Simulation summary

According to DFT (LDA), ordered SnS$_{0.75}$Se$_{1.25}$ (space group #8) (+2% (100) biaxial strain, out-of-plane dimension fixed) (remark: doubtful) has a mean electron effective mass of 0.27 electron masses.
At the LDA (VWN) level, TiSiO$_{4}$ (space group #65) shows a mean electron effective mass of 0.83 electron masses.
At the DFT-PBEsol level, Zr$_{2}$As$_{3}$PS$_{12}$ (space group #6) (+2.25% [001]/[010] shear strain) shows a mean electron effective mass of 0.83 electron masses.
According to PBE+D3(BJ), CsCdF2I (space group Pmmm, no. 47) has a mean electron effective mass of 0.36 electron masses.
According to DFT-PBE, Sr$_{2}$TiSnO$_{6}$ (space group #87) (+3% strain applied along the [001] axis) has a mean electron effective mass of 0.55 electron masses.
At the DFT-PBEsol level, ZrGeSi2O8 (space group C2) (-3% biaxial strain in the (100) plane) shows a mean electron effective mass of 0.66 electron masses.
At the DFT (LDA) level, CuHgSBr (space group #51) (+3% (100) biaxial strain, out-of-plane dimension fixed) shows a mean electron effective mass of 0.28 electron masses.
At the PBE+SOC level, ordered Ga$_{1.5}$Al$_{0.5}$O$_{3}$ (space group #8) (+0.5% equibiaxial strain in (100)) shows a mean electron effective mass of 0.26 electron masses.